Computed values

Q: What does r2SCAN+rVV10 give for PdCrSe3 (space group P21/c)?
A: The density is 6.84 g/cc, the E_compound − E_competing phases is 101 meV per atom, the crystal binding energy relative to isolated atoms is 3.75 eV atom⁻¹ and the DOS(EF) is 0.55 per eV per atom.

Task: estimate the the learned potential PET-OMATPES, at its own relaxed structure and not DFT's result for monoclinic TiNiTe4 (space group P21/c).
Answer: volume after relaxation with a machine learning potential 24.39 Å³ per atom, MLIP formation energy (MLIP-relaxed structures) -0.385 eV atom⁻¹ and MLIP energy above competing phases (MLIP-relaxed structures) 158 meV per atom

Q: What does r2SCAN give for Fe2Ni2Ir (space group I4/mmm)?
A: The ΔEf is -0.1 eV atom⁻¹.

Q: What does r2SCAN give for hexagonal vanadyl phosphate (space group P63/m)?
A: The net magnetic moment μ is 0.0 μB per atom.

Q: What does PET-OMat, harmonic, on a structure that the potential relaxed and DFT didn't give for orthorhombic HfZn4N4 (space group Pbam)?
A: The lowest Γ-point optical phonon frequency from a machine-learned potential (negative if imaginary) is -46 cm-1, the highest zone-centre mode wavenumber from an ML force field neglecting LO/TO splitting is 687 cm-1, the lowest cell-doubling zone-boundary phonon frequency (MLIP, imaginary modes shown as negative) is -38 cm-1, the wavenumber of the largest imaginary mode from a machine-learned force field (written as negative, 0 if absent) is -46 cm-1 and the highest phonon frequency from a machine-learned interatomic potential is 687 cm-1.

Task: estimate the r2SCAN result for trigonal GaZnMn6Nb6Si4(10-12) surface (space group P3).
Answer: E_surf 2.4 J/m^2

Q: What does r2SCAN+rVV10 give for monoclinic Sc2Mn2S5 (space group P2/m)?
A: The V/N is 20 Å³ per atom.

Q: What does r2SCAN give for tetragonal TaMgO (space group P4/nmm)?
A: The ΔEf is -1.9 eV atom⁻¹.

Q: What does r2SCAN+rVV10 give for cubic Sn2Sr6NF (space group Fm-3m)?
A: The net magnetic moment μ is 0.0 μB per atom.

Q: What does r2SCAN give for monoclinic Mn2Ba2O5 (space group C2)?
A: The V/N is 14 Å³ per atom.

Task: estimate the r2SCAN result for Ca2CoFe2N3 (space group Pccn).
Answer: V/N 14 Å³ per atom

Task: estimate the DD-RSH-CAM with spin-orbit coupling result for bixbyite yttrium oxide.
Answer: computed Eg 7.0 eV
As measured, it has a band gap of 5.6 eV (cubic).

Task: estimate the HSE06 result for Zn2GaAsN4 (space group I-42m).
Answer: computed Eg 2.6 eV

Q: What does r2SCAN+rVV10 give for monoclinic ditellurium bromide (space group C2/m)?
A: The compression modulus is 20 GPa.

Q: What does r2SCAN give for triclinic Cu11O16As2 (space group P-1)?
A: The maximum local moment m_max is 0.68 μ_B, the Js is 0.04 T and the energy advantage of parallel spin alignment over the best alternative arrangement is -40 meV per magnetic atom.

Q: What does r2SCAN give for monoclinic CuAg3F6 (space group P21/c)?
A: The density is 6.21 g/cc, the E_compound − E_competing phases is -19 meV per atom and the crystal binding energy relative to isolated atoms is 3.22 eV atom⁻¹.

Q: What does PBEsol give for Zr2Nb3Fe7 (space group P-3m1)?
A: The net magnetic moment μ is 0.0 μB per atom.

Task: estimate the HSE06 result for triclinic Ca4HfSi4O14·5H2O (space group P1).
Answer: computed Eg 6.2 eV

Task: estimate the r2SCAN+rVV10 result for monoclinic FeTlTe2 (space group C2/c).
Answer: net magnetic moment μ 0.0 μB per atom

Task: estimate the r2SCAN+rVV10 result for ZrVSbO7 (space group Cc).
Answer: computed minimum vertical gap between the valence and conduction bands 2.45 eV

Q: What does r2SCAN give for monoclinic Ni4NaO8(100) surface (space group C2/m)?
A: The work function is 5.4 eV.

Task: estimate the HSE06 result for monoclinic MoZrO5 (space group C2/c).
Answer: computed minimum vertical gap between the valence and conduction bands 3.62 eV

Q: What does r2SCAN+U+rVV10 give for orthorhombic perovskite copper selenite?
A: The computed minimum vertical gap between the valence and conduction bands is 2.00 eV.

Q: What does r2SCAN+rVV10 give for NiAs-type vanadium monotelluride (space group P63/mmc)?
A: The maximum local moment m_max is 2.52 μ_B, the Js is 0.00 T and the energy advantage of parallel spin alignment over the best alternative arrangement is -159 meV per magnetic atom.

Q: What does r2SCAN give for orthorhombic AgBa2SbO5 (space group Cmmm)?
A: The V/N is 16 Å³ per atom.

Task: estimate the r2SCAN result for Ba2CuZrN3 (space group Cmcm).
Answer: density 5.34 g/cc, E_compound − E_competing phases 118 meV per atom, crystal binding energy relative to isolated atoms 4.97 eV atom⁻¹ and DOS(EF) 0.10 per eV per atom

Task: estimate the r2SCAN+U result for LiBa4MnWTeO12 (space group Cm).
Answer: V/N 14 Å³ per atom

Q: What does PBEsol give for tetragonal PtLa2Ge2 (space group P42mc)?
A: The ΔEf is -1.0 eV atom⁻¹.

Task: estimate the r2SCAN result for triclinic YSiB2O5N (space group P-1).
Answer: net magnetic moment μ 0.0 μB per atom

Q: What does r2SCAN+rVV10 give for Re2BrCl7 (space group P2/c)?
A: The ΔEf is -0.8 eV atom⁻¹.

Task: estimate the r2SCAN+U result for triclinic CoLiBr2F (space group P-1).
Answer: net magnetic moment μ 0.0 μB per atom

Q: What does r2SCAN give for monoclinic TaHf2MnN5 (space group Cm)?
A: The net magnetic moment μ is 0.0 μB per atom.